Calculated properties

formula  system  method  theoretical bandgap energy [eV]
ε-titanium monoxide  (10-10) surface plane, 11.4 Å thick layer  DFT-PBE  0.00